{"formula": "Si(100)-(2×1):H,OH (one OH and one H per dimer, every OH on the same side of the row) after substituting Cl for 3.4 OH per nm²", "case": "reaction OH(surface) + HCl(g) → Cl(surface) + H2O(g), 1.18 nm² cell", "xc": "RPBE//r²SCAN+rVV10", "remark": "r2SCAN+rVV10 missed its lab check on metals", "mean ΔE_rxn from zero up to this coverage [eV]": -0.18, "mean energy change of the reaction on going from 2.5 nm⁻² to this coverage [eV]": -0.17}
{"formula": "F-substituted m-HfO2(-111), initially bare, with 5.3 O per nm² removed and 2 F added for each", "case": "reaction O(surface) + F2(g) → 2 F(surface) + 1/2 O2(g), 1.31 nm² cell", "xc": "RPBE//r²SCAN+rVV10", "remark": "not checked against measurements", "mean ΔE_rxn from zero up to this coverage [eV]": -4.45}
{"formula": "Cl adsorbed on clean Cu(100), coverage 3.9 nm⁻²", "case": "reaction HCl(g) → Cl(surface) + 1/2 H2(g), 1.01 nm² cell", "xc": "rev-vdW-DF2//r²SCAN+rVV10", "remark": "r2SCAN+rVV10 missed its lab check", "mean ΔE_rxn from zero up to this coverage [eV]": -1.24}
{"formula": "Cl-substituted β-Si3N4(0001) (rearranged, initially clean, 1.3 N replaced per nm², 3 Cl per replaced N)", "case": "reaction N(surface) + 3 HCl(g) → 3 Cl(surface) + NH3(g), 1.50 nm² cell", "xc": "RPBE//r²SCAN+rVV10", "remark": "not checked against measurements; a rebuilt layer, which a real surface needn't reach; its edge-sharing tetrahedra may be unusually reactive", "mean ΔE_rxn from zero up to this coverage [eV]": -5.96, "mean energy change of the reaction on going from 0.7 nm⁻² to this coverage [eV]": -6.64}
{"formula": "α-quartz SiO2(0001) surface bearing 9.7 geminal silanols per nm², with 6.3 OH per nm² then replaced by Cl", "case": "reaction OH(surface) + HCl(g) → Cl(surface) + H2O(g), 1.44 nm² cell", "xc": "RPBE//r²SCAN+rVV10", "remark": "not checked against measurements", "mean ΔE_rxn from zero up to this coverage [eV]": 0.42, "mean energy change of the reaction on going from 3.5 nm⁻² to this coverage [eV]": 0.34}
{"formula": "Cl adsorbed on clean Al(111), coverage 3.6 nm⁻²", "case": "reaction 1/2 Cl2(g) → Cl(surface), 0.83 nm² cell", "xc": "RPBE//r²SCAN+rVV10", "remark": "r2SCAN+rVV10 missed its lab check; a rebuilt layer, which a real surface needn't reach", "mean ΔE_rxn from zero up to this coverage [eV]": -1.79, "mean energy change of the reaction on going from 1.2 nm⁻² to this coverage [eV]": -1.75}